First-principles data

At the DFT-r2SCAN level, TbNiGe (Pnma) shows a formation enthalpy of -0.84 eV per atom.
According to r²SCAN+rVV10, the (010) Ag1 Cd1 Cs1 S2 surface (#66) (remark: may be polar) has a surface energy per unit area of 0.90 J/m².
According to r²SCAN+rVV10, GaAl4Se8 (F-43m) has an atomic volume of 21.6 Å³/atom.
At the DFT-r2SCAN level, S1 Se4 (#154) shows a crystal density of 4.00 g/cm³, a decomposition energy (negative if stable) of 22 meV per atom and an energy of cohesion of 2.59 eV per atom.